| Formula | Symmetry | Method | Remark | Result |
|---|---|---|---|---|
| Co2NiBaF8 | P-1 | r²SCAN+U shifted to the HSE06 gap | - | long-wavelength refractive index 1.53; ε_inf 2.34; 589 nm refractive index 1.54; double refraction at long wavelengths 0.036; birefringence at 589 nm 0.038; V-number 62 |
| GaPt4Nb9 | I4/mcm | DFT-r2SCAN | - | unscreened Drude plasma energy 2.09 eV; lowest bare plasma energy over all polarisations 1.83 eV; energy of the lowest-lying plasmon 15.77 eV; Q_LSP (−ε′/ε″) at 633 nm 0.13; solar absorptance of an opaque sample 36 %; daylight transmittance of a 10 nm film 15 % |
| NbTaCAs | P-6m2 | DFT-r2SCAN | metallic, and in good metals electrons carry most of the heat | Pugh's ratio B/G 1.66; v_l 6.20 km/s; v_t 3.58 km/s; average elastic wave velocity v_m 3.98 km/s; characteristic Debye temperature Θ 488 K; minimum lattice thermal conductivity 1.3 W m-1 K-1 |
| PtPbKBr6 | P1 | DFT-HSE06 | - | calculated direct band gap 1.65 eV |
| Bi2Sc2Ca2P | I4/mmm | r²SCAN+rVV10 | - | ω_p 2.32 eV; rms Fermi velocity ⟨v_F²⟩^(1/2) 3.07 ×10⁵ m/s; ρ_0λ product 30.6 ×10⁻¹⁶ Ω m²; smallest principal plasma frequency 0.92 eV; maximum plasma energy ħω_p 2.76 eV; ρλ along the most favorable axis 21.7 ×10⁻¹⁶ Ω m² |
| ordered LaSe0.75S0.25 | Cmmm | r²SCAN+rVV10 | metallic, and in good metals electrons carry most of the heat | Pugh's ratio B/G 2.13; v_l 4.49 km/s; v_t 2.41 km/s; average elastic wave velocity v_m 2.69 km/s; characteristic Debye temperature Θ 266 K; minimum lattice thermal conductivity 0.57 W m-1 K-1 |
| PaCe2Rb3S6 | C2/m | r²SCAN+rVV10 | - | calculated E_gap 0.00 eV |
| SnMnBaF6 | P3 | r²SCAN+U shifted to the HSE06 gap | - | photon energy at which the direct absorption coefficient reaches 1 μm⁻¹ 5.45 eV; calculated absorption onset relative to the band gap 0.12 eV; photon energy at which the direct absorption coefficient reaches 10 μm⁻¹ 5.88 eV; direct absorption coefficient at 589 nm 0.00 per μm; theoretical maximum power conversion efficiency of a 0.5 μm thick solar cell from direct absorption 0.0 % |
| WVCe2N6 | P21/c | DFT-r2SCAN | - | net spin moment 0.00 μB per atom |
| Mn4CaO6 | P21 | r²SCAN+U | - | compression modulus 135 GPa |
| Al3Zn5 | R-3m | DFT-r2SCAN | - | width of the energy range where the principal components of Re ε differ in sign 0.00 eV; average interband ε₂ between 800 and 2500 nm 48 |
| HfVCo4 | F-43m | DFT-r2SCAN | - | ε″ (interband, 0.5 eV) 91; ε″ (interband, 0.75 eV) 73; ε″ (interband, 1 eV) 61; ε″ (interband, 1.25 eV) 55; ε″ (interband, 1.5 eV) 33; ε″ (interband, 2 eV) 25 |